{"formula": "bond scission of adsorbed SiHI that gives SiI* and H* on molybdenum (321)", "xc": "harmonic transition-state theory on optB88-vdW//rev-vdW-DF2", "remark": "the same calculation in rev-vdW-DF2 missed its lab check on barriers", "decadic logarithm of the forward rate coefficient in s⁻¹ at 200 °C": 13.0, "decadic logarithm of the forward rate coefficient in s⁻¹ at 300 °C": 13.0, "decadic logarithm of the forward rate coefficient in s⁻¹ at 400 °C": 13.0, "log₁₀(k_−1/s⁻¹), reverse step, per site with θ = 1 for each reacting adsorbate, T = 300 °C": 9.0}
{"formula": "scission of surface-bound CHCCHCC into surface-bound CCHCC and CH on Ru(0001)", "xc": "harmonic transition-state theory on RPBE//rev-vdW-DF2", "decadic logarithm of the forward rate coefficient in s⁻¹ at 200 °C": 0.7, "decadic logarithm of the forward rate coefficient in s⁻¹ at 300 °C": 2.9, "decadic logarithm of the forward rate coefficient in s⁻¹ at 400 °C": 4.5, "log₁₀(k_−1/s⁻¹), reverse step, per site with θ = 1 for each reacting adsorbate, T = 300 °C": 3.1}